Simulation summary

| Formula | Case | Method | Remark | Result |
|---|---|---|---|---|
| amorphous In-Ga-Zn-O (In:Ga:Zn = 2:3:1) | In atom (bonded to 4 O and 1 H; to 4 O without the defect; 2.02 Å from the defect) at interstitial H (charge -1; as H on metal; nearest metals In at 2.0 Å, In at 2.0 Å, Ga at 2.6 Å, Zn at 3.2 Å and In at 3.3 Å) | LAK on r2SCAN geometries | such values missed their lab check, which had only other elements; a learned potential made the glass; usually not the lowest form at this charge | C_Q (e²qQ/h) of ¹¹⁵In -267 MHz |
| single interstitial In atom in a-Ta₃₉Al₁₄N₄₇ | largest-void insertion with ionic relaxation, mean of the per-site values | DFT-r2SCAN | this method missed its lab check; a learned potential made the glass; other atoms move most in some hops; single hops understate the barrier to diffusion | min Em (single hop) 1.88 eV; E_sol at the saddle point of the easiest hop, referenced to bulk In 4.77 eV |
| hydroxylated α-cristobalite SiO₂(101) (single silanols, 4.9 OH/nm²) | band of the symmetric Al-C stretch of CH3 bonded to Al (one mode per cell) at the reacting site after the step O-SiMe3* + AlMe3 → O-AlMe2* + SiMe4 (earlier: SiMe3(NMe2) binds at O-H and loses NMe2 as HNMe2), cell area 1.6 nm² | rev-vdW-DF2 | the product may have lower forms | bond length averaged over the stretching bonds 1.972 Å |
| O vacancy near the interface in HfO₂/SiO₂/Si(110) | 4.8 Å into the amorphous HfO2 from interface 2, the first interface of SiO2 with HfO2, total charge +1, reaction: H in the O vacancy → the vacancy + H on a nearby anion | DFT-r2SCAN | one path at one site in one model; the products have a lower arrangement; only H's modes are counted; not checked against measurements | zero-point energy correction to the forward activation energy, with hydrogen -0.037 eV; change in forward barrier height due to zero-point energy, deuterated -0.026 eV; zero-point energy correction to the reverse barrier for hydrogen -0.109 eV; change in reverse barrier height due to zero-point energy, D case -0.077 eV; reaction-energy shift from zero-point motion for ¹H 0.072 eV; difference in zero-point energy between products and reactants, with deuterium 0.051 eV |
| ZB GaAs | pair made of a magnesium-on-gallium substitution and a sulfur-on-arsenic substitution, q = 0, C3v | RPBE at r2SCAN's lattice | - | average S–Ga bond length (3 bonds of the defect S, 64-site supercell, single k-point) 2.446 Å; Mg–S bond length at the defect (64-site supercell, single k-point) 2.465 Å |
| F at the Σ3 (111)[1-10] symmetric tilt grain boundary in bcc W | interstitial, 2.87 solute atoms per nm² | DFT-r2SCAN | the solute changed the boundary's structure | d_min(F-W) 2.05 Å; Bader charge of the F solute -0.80 e; additional expansion perpendicular to the boundary plane vs. the clean boundary 0.17 Å |
| zincite (ZnO) | pair made of a tin-on-zinc substitution and a missing oxygen atom, lowest-energy structure taken separately for each charge | DD-r2SCAN | not checked against measurements | relaxation volume at charge +2, Fermi level at the top of the valence band 9.8 Å³; Ω_rel for q = +2 with EF at the conduction-band minimum 14.8 Å³; biaxial strain coefficient of the formation energy ((001) plane, tensile strain positive) in charge state +2, Fermi energy at the valence-band maximum -127 meV/%; rate of change of the formation energy with uniaxial-stress tensile strain along [100], q = +2, Fermi energy at the valence band edge, lowest value over orientations -38 meV/%; strain coefficient of the formation energy (tension positive) for uniaxial loading along [100] with free lateral relaxation, most positive over orientations, charge +2, Fermi level at EV -33 meV/% |
| N out-diffusion at the stepped Rh(211) surface | N coverage 5.6 atoms/nm² (4 per cell), most weakly bound atom moving from its most stable subsurface site (depth ≤ 2.15 Å) to its most stable surface site, the rest staying adsorbed | rev-vdW-DF2 | not checked against measurements | effective barrier for the overall process, ZPE not included 0.24 eV; ZPE correction to Ea -0.03 eV; pre-exponential factor at 300 °C 8.4e+12 s⁻¹ |
| low-density amorphous InGaZnO₄ (5.24 g/cm³) | O atom (of those within 4 Å) whose 1s level changes most at an O vacancy holding one H (charge -1; with two electrons trapped on metals) | HSE06 ΔSCF on r2SCAN geometries | not checked against measurements; a learned potential made the glass; without the cell's charged background, about 0.2 eV higher per unit of positive charge; some sites may ionize in a larger cell; some sites include a lasting rearrangement of the glass; most sites are probably less stable than at charge +1 | ΔBE(O 1s) vs. the defect-free film's O mean, avg. of the 4 sites bonded to 2 In + 2 Zn -0.46 eV; O 1s BE shift vs. the defect-free film's O mean (average of the 5 sites with 1 In, 1 Ga, and 1 Zn nearest neighbors) -0.40 eV |
| baddeleyite-type HfO₂ | interstitial nickel, spin magnetic moments of 1 and 0 μB in charge states -1 and -2, respectively | DD-r2SCAN | one charge is never the lowest (negative U); a lower electronic state was found; one vibration describes it poorly; the carrier changes its orbital on the way; the host also self-traps holes; such barriers missed their lab check, and real ones can be far lower | Marcus barrier height for hole trapping at the defect with charge -2 2.42 eV |
| amorphous In-Ga-Zn-O (In:Ga:Zn = 1:4:1) | Ga atom (bonded to 4 O at 1.82 to 1.93 Å), defect-free quenched configuration #7 | r2SCAN with semicore states | such values missed their lab check; a learned potential made the glass | NQCC C_Q for Ga-71 24.2 MHz |
| rearranged amorphous Si₃N₄ with F and NH | one impact of a neutral 50 eV Ar atom, incident at 75° from the normal, on a line that passes 0.80 Å from H 0.7 Å above the top and 1.53 Å from N at the top, slab at 0 K | r2SCAN molecular dynamics | one trajectory, not a mean; a learned potential made the glass | kinetic energy of the atoms remaining in or on the target in the last MD frame (289 fs) 6.61 eV; final ΔE_pot (t = 289 fs) 8.61 eV; total energy absorbed by the damping that represents the bulk at the final time of 289 fs 7.51 eV |
| amorphous In-Ga-Zn-O (In:Ga:Zn = 1:3:6) | O atom (neighbours Ga at 1.93 Å (which has 4 O), Zn at 1.97 Å (4 O), Zn at 1.99 Å (3 O), In at 2.16 Å (5 O); 2.54 Å from the defect) at an O vacancy (charge +2; the missing O was bonded to 1 Ga and 3 Zn; nearest metals Zn at 2.0 Å, Zn at 2.5 Å, Zn at 2.8 Å, Zn at 2.8 Å and Ga at 3.0 Å), 1 eV broadening, energies calibrated against the measured ZnO peak | r2SCAN with a full core hole | such values missed their lab check; a learned potential made the glass; includes a lasting rearrangement of the glass | photon energy at which the O K-edge absorption cross section first reaches 0.25 Mb 532.72 eV; O K-edge XAS centroid (528–548 eV) 538.61 eV; O K-edge XAS peak position (1st of 3 peaks) 534.2 eV; O K-edge XAS peak position (peak 2 of 3) 538.1 eV; O K-edge XANES peak position (peak 3 of 3) 544.7 eV |
| 2×2 In adatom structure of clean InN(0001) | reaction NH3(g) → NH2* + H* (dissociative adsorption; NH2 goes to the In rest atom and H to the In adatom) at an adatom and the nearest rest atom (bare In and bare In), 1.30 nm² surface cell | HSE06-D3(BJ)//r2SCAN+rVV10 | not checked against measurements | reactant adsorption energy (negative if bound) -1.47 eV |
| (110) CuCl surface | reaction Cu* + Cl* + 2 pyridine(g) → Cu vacancy + CuCl(py)2(g) (py = pyridine) at a top Cu atom (originally bonded to 3 Cl), 1.60 nm² surface cell | rev-vdW-DF2//r2SCAN+rVV10 | not checked against measurements; the whole slab distorted, so it may not be the real surface | overall reaction energy, normalized per atom removed 0.15 eV |
| amorphous ternary oxide containing indium and zinc in a mole ratio of 5 to 1 | H atom (neighbours In at 1.91 Å (which has 4 O), In at 1.96 Å (5 O); nearest O at 2.62 and 2.71 Å) at an O vacancy holding one H (charge 0; as H on metal; the missing O was bonded to 4 In; nearest metals In at 1.8 Å, In at 2.4 Å, In at 2.7 Å, In at 2.7 Å and Zn at 3.4 Å) | DFT-r2SCAN | a learned potential made the glass; it may ionize in a larger cell; this form is never the stable one in HSE06 | s-orbital spin population in the atom's PAW sphere 0.017 electrons |